| Compound | Space group | Case | Theory | Phonon contribution to the resistivity at 77 K from Ziman's formula with the r2SCAN functional and any spin-orbit coupling (SOC) correction [μΩ·cm] |
|---|---|---|---|---|
| rhombohedral Y2SiTe | R-3m, no. 166 | - | the Boltzmann equation for a metal (r²SCAN, scaled by Ziman's formula, with PBEsol's spin-orbit correction) | 4.23 |
| D024 HfPd3 | - | - | the Boltzmann equation for a metal (r²SCAN, scaled by Ziman's formula, with PBEsol's spin-orbit correction) | 2.23 |
| orthorhombic Ti3CBi | Cmcm, no. 63 | - | the Boltzmann equation for a metal (r²SCAN, scaled by Ziman's formula, with PBEsol's spin-orbit correction) | 7.57 |
| rhombohedral Pt3Ag4 | R-3m, no. 166 | spin-orbit: if heavy | the Boltzmann equation for a metal (r²SCAN, scaled by Ziman's formula, with PBEsol's spin-orbit correction) | 1.04 |